First-principles data

When HfTa2Rh5 (space group Pbam, #55) is calculated with DFT (r2SCAN), the CIE L* is 79, the CIELAB a* is 2, the CIE b* is 0.00 and the CIE 1976 a,b chroma is 2.
We ran r2SCAN+U on Rb2TlFeO4 (space group I-4, #82) and found that its spacing between the uppermost valence band and the next one of like spin is 0.26 eV.
We ran r2SCAN+rVV10 on PuICl (space group C2/m, #12) and found that its net magnetization is 2.00 Bohr magnetons per atom.
When Cu5Si (space group P-62m, #189) is calculated with DFT (r2SCAN), the formation enthalpy is -0.05 eV per atom.